At the r2SCAN+U level, LiCuVF7 [C2/c] shows a density of 3.17 g/cm³ and an energy above competing phases of 33 meV/atom.
At the r2SCAN+rVV10 level, GaSi2Sb [P-421m] shows a density of 4.30 g/cm³, an energy above competing phases of 76 meV/atom, a cohesive energy of 3.89 eV/atom and a states at Fermi level of 0.02 per eV per atom.
At the r2SCAN+rVV10 level, AlSn2Se5F [Cm] shows a density of 5.01 g/cm³, an energy above competing phases of 57 meV/atom, a cohesive energy of 3.79 eV/atom and a states at Fermi level of 0.07 per eV per atom.
According to r2SCAN meta-GGA, La2WO5 [P4/nmm] has a density of 7.60 g/cm³, an energy above competing phases of 286 meV/atom and a cohesive energy of 6.70 eV/atom.
At the r2SCAN meta-GGA level, rutile hafnium(IV) oxide (spin-unpolarized) shows a density of 9.27 g/cm³ and a cohesive energy of 7.78 eV/atom. Experimentally, HfO2 (phase not stated) has a density of 10.2 g/cm³ and a cohesive energy of 7.815 eV per atom (heats of formation).
At the r2SCAN+rVV10 level, LiMgVO4 [Cmcm] shows a density of 3.27 g/cm³, an energy above competing phases of -5 meV/atom and a cohesive energy of 5.59 eV/atom.
At the r2SCAN+rVV10 level, KBiSe2 [P63/mmc] shows a density of 5.61 g/cm³ and a cohesive energy of 3.14 eV/atom.
At the r2SCAN meta-GGA level, LaNi3Sb2O12 [P-3] shows a density of 6.09 g/cm³, an energy above competing phases of 71 meV/atom, a cohesive energy of 4.72 eV/atom and a states at Fermi level of 0.28 per eV per atom.
At the r2SCAN+rVV10 level, TiTaBi2 [Cm] shows a density of 11.94 g/cm³, an energy above competing phases of 40 meV/atom, a cohesive energy of 4.70 eV/atom and a states at Fermi level of 0.56 per eV per atom.
At the r2SCAN meta-GGA level, Al3VO7 [R3] shows a density of 3.86 g/cm³, an energy above competing phases of 109 meV/atom and a cohesive energy of 6.17 eV/atom.
According to r2SCAN+rVV10, HgInSe [R-3m] has a density of 7.08 g/cm³, an energy above competing phases of 71 meV/atom and a cohesive energy of 2.38 eV/atom.
According to r2SCAN meta-GGA, CaMgNb2O6 [P4_2/nmc] has a density of 4.96 g/cm³, an energy above competing phases of 129 meV/atom, a cohesive energy of 6.27 eV/atom and a states at Fermi level of 0.30 per eV per atom.
At the r2SCAN+rVV10 level, In4As2Se3 [P1] shows a density of 5.48 g/cm³, an energy above competing phases of 7 meV/atom and a cohesive energy of 3.28 eV/atom.
According to r2SCAN meta-GGA, Ti4CrAl3 [P4/mmm] has a density of 4.15 g/cm³, an energy above competing phases of 58 meV/atom, a cohesive energy of 4.43 eV/atom and a states at Fermi level of 0.68 per eV per atom.
According to r2SCAN+rVV10, PtO(SeO4) [I-4] has a density of 6.96 g/cm³, an energy above competing phases of 112 meV/atom and a cohesive energy of 3.82 eV/atom.
At the r2SCAN+rVV10 level, Bi2Mg9Te6 [I2_13] shows a density of 4.34 g/cm³, an energy above competing phases of 139 meV/atom and a cohesive energy of 2.82 eV/atom.
According to r2SCAN+rVV10, AuScTe3 [P1] has a density of 7.41 g/cm³, an energy above competing phases of 46 meV/atom, a cohesive energy of 3.82 eV/atom and a states at Fermi level of 0.22 per eV per atom.
According to r2SCAN+rVV10, CsHgSI [P21/m] has a density of 5.73 g/cm³, an energy above competing phases of 102 meV/atom and a cohesive energy of 2.43 eV/atom.
According to DFT (PBEsol), MnFeB2 [Pmmn] has a density of 6.98 g/cm³, an energy above competing phases of 9 meV/atom and a states at Fermi level of 0.68 per eV per atom.
At the r2SCAN meta-GGA level, Nb2Cu2B [Cmcm] shows a density of 8.23 g/cm³, an energy above competing phases of 147 meV/atom, a cohesive energy of 5.58 eV/atom and a states at Fermi level of 0.59 per eV per atom.
According to r2SCAN meta-GGA, NaZnAl2N3 [P2_1/c] has a density of 3.80 g/cm³, an energy above competing phases of 32 meV/atom and a cohesive energy of 4.40 eV/atom.
At the r2SCAN+rVV10 level, Ge3MoN4 [Pmc2_1] shows a density of 6.22 g/cm³, an energy above competing phases of 16 meV/atom, a cohesive energy of 4.98 eV/atom and a states at Fermi level of 0.07 per eV per atom.
At the r2SCAN+rVV10 level, Al2O3(CO2) [P6_3/mmc] shows a density of 2.69 g/cm³, an energy above competing phases of 245 meV/atom and a cohesive energy of 6.06 eV/atom.
At the r2SCAN meta-GGA level, NaBO2 [I-42d] shows a density of 3.24 g/cm³, an energy above competing phases of 75 meV/atom and a cohesive energy of 5.60 eV/atom. Experimentally, NaBO2 (hexagonal, R-3c) has a density of 2.46 g/cm³ (293 K).